First-principles data

Within a calculation of effective masses (r2SCAN on HSE06's structure, without spin-orbit coupling), LaTaON2 (Imma) is found to have a splitting between the spin-up and spin-down valence band maxima of 0.00 eV and a larger of mean me* and mean mh* at the r²SCAN level of 1.41 m0.

Within a calculation of effective masses (r2SCAN on HSE06's structure, without spin-orbit coupling), ZrCuSiAs-type LaZnAsO (P4/nmm) is found to have a splitting between the spin-up and spin-down valence band maxima of 0.00 eV and a larger of mean me* and mean mh* at the r²SCAN level of 0.44 m0.

Within a calculation of effective masses (r2SCAN on HSE06's structure, without spin-orbit coupling), Na6SnO5 (I4mm) is found to have a splitting between the spin-up and spin-down valence band maxima of 0.00 eV.

Within a calculation of effective masses (r2SCAN on HSE06's structure, without spin-orbit coupling), cubic Cs2 H6 Rh1 Tl1 (Fm-3m, no. 225) is found to have a splitting between the spin-up and spin-down valence band maxima of 0.00 eV and a larger of mean me* and mean mh* at the r²SCAN level of 6.33 m0.

Within a calculation of effective masses (r2SCAN on HSE06's structure, without spin-orbit coupling), rhombohedral H6 In1 K2 Rh1 (R3m, no. 160) is found to have a splitting between the spin-up and spin-down valence band maxima of 0.00 eV and a larger of mean me* and mean mh* at the r²SCAN level of 3.04 m0.

Pb2InTaO6 (R3) was studied in a calculation of effective masses (r2SCAN on HSE06's structure, without spin-orbit coupling), where its splitting between the spin-up and spin-down valence band maxima equals 0.00 eV.